First-principles data

* ZnInGaO4 in R3m: an optimally tuned hybrid (PBE-based) tuned share of exact exchange at short range 25.7 %, spread of the Wannier function that it's tuned on 0.99 Å²